Calculated properties

With r2SCAN+rVV10, we obtain for an SnS-type monolayer of GeSe (at -2% strain along the zigzag axis with the other axis held, uniform polarization reversal at fixed lattice, s is the path length over all atoms) (remark: not checked against measurements; the gap closes away from the polar form, so it's sensitive to the k-mesh) an E_rel at s = 0.17 Å (reference: s = 0) of 45.9 meV per 4-atom cell, an E_rel at s = 0.37 Å (reference: s = 0) of 256.5 meV per 4-atom cell, an E_rel at s = 0.58 Å (reference: s = 0) of 408.3 meV per 4-atom cell, an E_rel at s = 0.88 Å (reference: s = 0) of 254.6 meV per 4-atom cell and an E_rel at s = 1.13 Å (reference: s = 0) of 232.5 meV per 4-atom cell.